DFT results

## Zr4Ga3Si5 [Cm]
PBEsol results
volume: 17 Å³/atom

## Au1 Cu2 Pd2 [C2/m, monoclinic]
rev-vdW-DF2 results
density of states within about 0.4 eV of the Fermi level: 0.489 states/eV per atom

## Au3 Cu2 Ni6 Zn1 [C2/m, monoclinic]
PBEsol+DMFT results
largest lasting moment of a d shell in the paramagnet: 0.308 μB
largest instantaneous moment of a d shell: 0.996 μB
mass enhancement of the quasiparticles: 2.178

## ordered Ba₀.₅Sr₁.₅Zn [P4mm, tetragonal]
r²SCAN results
energy of formation: -0.1 eV/atom

## Ag2 Se4 Si1 Zn1 [Pc, monoclinic]
r²SCAN results
static permittivity: 10

## Ba2 Br6 K1 Na1 [R3, rhombohedral], -0.75% biaxial strain in the (0001) plane
G0W0+BSE results
refractive index at 589 nm with excitons: 1.741

## NaAgYInI6 [R3]
HSE06 results
remark: doubtful
mean electron mass: 0.92 m_e

## anti-ThCr2Si2-type Gd₂BiO₂, +1% biaxial strain in the (001) plane
CHGNet 0.3.0 (machine-learned potential) results
remark: without LO-TO splitting
top optical phonon: 429 cm-1

## Al2 Mg1 Te4 [P4/nbm, tetragonal]
HSE06 results
calculated smallest direct gap: 0.620 eV

## Ge1 Si2 Sn3 [Imm2, orthorhombic], -0.5% biaxial strain in the (001) plane
HSE06 results
lattice constant a: 4.253 Å
lattice constant b: 12.67 Å
lattice constant c: 6.076 Å
density: 4.919 g/cm³
mean distance to the nearest neighbour: 2.508 Å
shortest distance from Si to its first shell of neighbours: 2.405 Å

## Cl2 I1 Li1 [R3̄m, rhombohedral]
PBEsol results
remark: doubtful: it relaxed to a cell whose proportions differ from the given one's by over 8%
hole mass (harmonic mean over directions): 1.547 m_e

## As1 Ba1 Pd1 [P6̄m2, hexagonal]
PET-OMAD-S (machine-learned potential) results
shear modulus (Hill average): 18.83 GPa
Young's modulus (Hill average): 51.21 GPa
elastic constant C11: 101.0 GPa
elastic constant C12: 75.95 GPa
elastic constant C13: 34.79 GPa
elastic constant C33: 76.15 GPa

## Cu2GeS2Se [Imm2], -0.5% biaxial strain in the (001) plane
MACE-MPA-0 (machine-learned potential) results
lowest optical phonon at the zone centre (negative if imaginary): 66.03 cm⁻¹

## Bi1 I2 O2 Y1 [P4mm, tetragonal], +1% biaxial strain in the (001) plane
DD-PBE0 results
calculated band gap: 2.8 eV

## As2 Pt2 Sr1 [I4/mmm, tetragonal]
r²SCAN results
phonon-limited resistivity at 300 K: 28 μΩ cm

## SrAgPtSi2 [I-4m2]
LDA results
volume: 18 Å³/atom

## BaRuNiO6 [P312]
r²SCAN results
remark: without LO-TO splitting
top optical phonon: 711 cm-1

## Cd1 F6 Rb2 Zn1 [Fm3̄m, cubic]
PET-MAD-S 1.6 (machine-learned potential) results
remark: without LO-TO splitting
top optical phonon: 507 cm-1

## Ba1 S1 Se2 [P4̄2₁m, tetragonal]
PBEsol results
remark: without LO-TO splitting
top optical phonon: 352 cm-1

## AgBTeSe [I212121]
r²SCAN results
remark: doubtful
hole mass (harmonic mean over directions): 0.282 m_e

## ordered Sn₀.₂₅Si₀.₇₅ [P4̄m2, tetragonal]
LDA results
remark: doubtful: the gap is so narrow that the bands may be crossed or inverted
calculated smallest direct gap: 0.405 eV

## O3 V1 Zn1 [Cmcm, orthorhombic]
PBEsol results
bulk modulus: 130 GPa

## In1 Lu1 O8 V2 [I4̄m2, tetragonal]
B3LYP+SOC results
calculated band gap: 4.4 eV

## C1 Zr3 [Immm, orthorhombic]
MACE-MPA-0 (machine-learned potential) results
lowest optical phonon at the zone centre (negative if imaginary): 109.4 cm⁻¹